DFT results

At the DFT-PBEsol level, Li4AgCl5 [R3m] shows a Debye temperature from elastic constants of 197.2 K.
According to AM05, chalcopyrite AgFeSe2 has a total magnetic moment per atom of 0.00 μB/atom.
According to DFT-PBEsol, Mg6Zr2NbPb3 intermetallic [C2/m] has an average volume per atom of 21.0 A^3/atom.
At the r2SCAN+rVV10 level, La2NiAg intermetallic [R3m] shows an average volume per atom of 27.3 A^3/atom.
At the DFT-r2SCAN level, BaInGa3 intermetallic [I-4m2] (+2% biaxial strain parallel to (001)) shows a (001) out-of-plane strain of -1.554 %.
According to MACE-MPA-0 (machine-learned potential), BrCdI5InTl [P1] has a formation energy from the elements of -0.77 eV atom⁻¹.
According to DFT-r2SCAN, scandium vanadium boride (ScV2B6) [P6/mmm] has an average volume per atom of 8.4 A^3/atom.
At the DFT-PBEsol level, Ir4RhAl5 intermetallic [P4/m] shows an elastic stiffness coefficient c33 of 380.6 GPa, an elastic stiffness coefficient c44 of 135.7 GPa, a νH of 0.293, a polycrystalline longitudinal elastic wave velocity vl of 5.605 km s⁻¹, a transverse wave speed cT in a polycrystalline solid of 3.034 km s⁻¹ and a Debye temperature from elastic constants of 425.4 K.
According to DFT-r2SCAN, tantalum telluride (Ta3Te) [Pm-3n] has a crystal density of 15.14 g/cc, a mean NN distance of 2.717 Å, a unit cell dimension a of 5.278 Å and a Ta-site bond length averaged over the 14 nearest neighbours of 3.067 Å.
According to optPBE-vdW, S2SeZn3 [R3m] (+1.5% biaxial strain parallel to (0001)) has a strain energy per atom of 3.664 meV per atom and a mean in-plane stress (negative in compression) of 1.869 GPa.
According to vdW-DF, Ag2Cu3Al2 intermetallic [C2/m] (under uniaxial strain of -1% in the [001] direction) has an average DOS within approximately ±0.2 eV of the Fermi level of 0.269 states/eV per atom, a strain energy per atom of 0.325 meV per atom and a uniaxial normal stress (compression negative) of -0.209 GPa.
According to DFT-PBEsol, Ag2GeMoN4 [I-4] (remark: doubtful: the gap is so narrow that the bands may be inverted) has an electron band mass of 0.67 m_e.
According to DFT-PBEsol, PdAg7 intermetallic [Fm-3m] has a νH of 0.354, a polycrystalline longitudinal elastic wave velocity vl of 4.108 km s⁻¹, a transverse wave speed cT in a polycrystalline solid of 1.952 km s⁻¹ and a Debye temperature from elastic constants of 257.8 K.
According to PET-OMat-S (machine-learned potential), ZrIr2Pd intermetallic [P4/mmm] (remark: without LO-TO splitting) has a highest-frequency Γ mode without LO–TO splitting of 202 cm-1.
According to DFT-r2SCAN, zinc tin arsenide (ZnSnAs2) [P-4m2] has a crystal density of 5.488 g/cc, a mean NN distance of 2.502 Å, a unit cell dimension a of 4.162 Å, a lattice parameter c of 5.833 Å and a shortest interatomic distance involving Sn of 2.628 Å. In experiments on ZnSnAs2 (chalcopyrite, I-42d), the density is 5.53 g/cm³ (pycnometric).
At the DFT-r2SCAN level, NiCu2 [I4/mmm] shows an average volume per atom of 11.0 A^3/atom.
According to DFT-PBEsol, Mg2Pd intermetallic [I4/mmm] (at the lattice parameters of Ti2Pd) has an electron-phonon resistivity at 300 K of 4.2 micro-ohm cm.
At the MN12-SX level, RuPSe [P21/c] (+0.75% biaxial strain in the (001) plane) shows a calculated minimum direct band gap of 1.565 eV.
At the DFT-PBEsol level, Ag2MnPbS4 [I-42m] shows an average volume per atom of 22.8 A^3/atom.
According to r2SCAN-L, silver copper bismuth antimonide (Ag4Cu4Bi3Sb) [P-43m] has an average DOS within approximately ±0.4 eV of the Fermi level of 0.380 states/eV per atom and an enthalpy of mixing ΔH_mix from the F-43m end members AgCuSb and AgCuBi of -0.490 meV per atom.
According to AM05, Hf3Sn [Pm-3m] has an average volume per atom of 20.9 A^3/atom.
According to DFT-r2SCAN, hafnium tin oxide (Hf3SnO8) [I-42m] (+1.2% biaxial strain parallel to (001)) (remark: without LO-TO splitting) has a highest-frequency Γ mode without LO–TO splitting of 709 cm-1.
At the DFT-PBEsol level, ordered ZnS0.4Se0.6 [Imm2] (under uniaxial strain of +2.4% in the [010] direction) shows a strain energy per atom of 3.106 meV per atom and a uniaxial normal stress (compression negative) of 1.961 GPa.
At the DFT-HSE06 level, Ta9Sn2Pb intermetallic [C2/m] shows an average volume per atom of 18.7 A^3/atom.